Ni5CoTi2 (Pbam, No. 55) by r²SCAN -> cell volume per atom 11.4 Å³ per atom
Zr2Te3 (C2/m, No. 12) by r²SCAN+rVV10 -> Bader volume averaged over Zr sites 15.9 Å3, Bader volume averaged over Te sites 36.4 Å3
MoSrF7 (P2_1, No. 4) by r²SCAN+U -> Bader partial charge averaged over Sr sites 1.78 e, Bader partial charge averaged over Mo sites 2.99 e, Bader partial charge averaged over F sites -0.68 e
RbKIn2Pb2 (P4mm) by r²SCAN -> 400–700 nm absorption cross section per volume of a sphere in water in the small-particle limit 14 μm²/μm³, 700–1350 nm absorption cross section per volume of a sphere in water in the small-particle limit 6.4 μm²/μm³
In3Mn2Zr3 (P-62m, No. 189) by r²SCAN -> optical reflectivity R at 450 nm 47 %, optical reflectivity R at 550 nm 49 %, optical reflectivity R at 633 nm 53 %, optical reflectivity R at 650 nm 55 %
Fe2BaSe4 (I4/m, No. 87) by r²SCAN shifted to the HSE06 gap -> refractive index at 589 nm (E ⊥ c) 3.35, refractive index along the c axis at 589 nm 3.77
Pb2CrO4(TeO3) (P21/c) by r²SCAN -> m*_DOS (electrons) 17 mₑ, 300 K effective density of conduction-band states N_C 1.8e+21 cm^-3, energy distance from the lowest conduction band to the next 0.00 eV, hole mass 1.6 mₑ, hole DOS mass m_dh 1.8 mₑ, effective density of states in the valence band at 300 K 5.8e+19 cm^-3
C16H16N2S2 (P-1, No. 2) by r²SCAN+rVV10 -> number of electrons in occupied 3p states per S atom 4.4, band center ε_3p − E_VBM of occupied S states -1.27 eV
CuNi6Mo (P4/mmm, No. 123) by r²SCAN -> V_zz(Mo) 1.59 ×10²¹ V/m², asymmetry parameter of the electric field gradient at Mo 0.00, magnitude of C_Q(Mo) 0.844 MHz, highest Mo NQR frequency 0.253 MHz, V_zz(Cu) 1.02 ×10²¹ V/m², asymmetry parameter of the electric field gradient at Cu 0.00
Al5Ag12Ba2 (R-3m, No. 166) by r²SCAN -> 400–700 nm absorption cross section per volume of a sphere in water in the small-particle limit 21 μm²/μm³, 700–1350 nm absorption cross section per volume of a sphere in water in the small-particle limit 3.8 μm²/μm³
InRh5Nb4 (P4/mmm, No. 123) by r²SCAN -> Bader partial charge averaged over Nb sites 1.08 e, Bader partial charge averaged over Rh sites -0.97 e, Bader partial charge averaged over In sites 0.54 e
alpha-Zr5Si4 by r²SCAN -> minimum Si–Si interatomic distance 2.49 angstrom, d_NN(Zr–Si) 2.64 angstrom
CoNi2AuN (P4/mmm) by r²SCAN -> number of electrons in occupied 2p states per N atom 4.3, mean energy of the filled nitrogen 2p states measured from the Fermi level -6.43 eV
SrIrSb (Pnma) by r²SCAN -> 400–700 nm absorption cross section per volume of a sphere in water in the small-particle limit 23 μm²/μm³, 700–1350 nm absorption cross section per volume of a sphere in water in the small-particle limit 7.8 μm²/μm³
NiPrGe2 (Cmcm, No. 63) by r²SCAN -> formation energy -0.78 eV/atom
In4CuCa (Cmcm, No. 63) by r²SCAN -> CIELAB lightness L* 88, colour parameter a* 1, CIELAB b* 1, chroma (C*_ab) 1